## monoclinic ZnCd₂S₃ (Cm)
DFT-r2SCAN results
unit-cell edge length a: 14.98 Å
lattice parameter b: 4.023 Å
c-axis length: 9.650 Å